Simulation summary

At the AM05 level, TlAlS2 (I4/mcm) shows a mean atomic volume of 24.7 Å³ per atom.
According to GFN1-xTB (tight binding), Ag2PbCl4 (C2/m) has a θD from the mean sound velocity of 138.7 K.
According to PBEsol, Zn3CdMgS5 (R3m) (+2% axial strain in the [1-100] direction) has a strain energy Es of 1.866 meV atom⁻¹ and a uniaxial stress (+ tensile, − compressive) of 1.445 GPa.
According to r2SCAN, Sn3HfO8 (P-4m2) (uniaxial [001] strain of -1.5%, laterally clamped) has a total (electronic + ionic) dielectric constant of 9.4.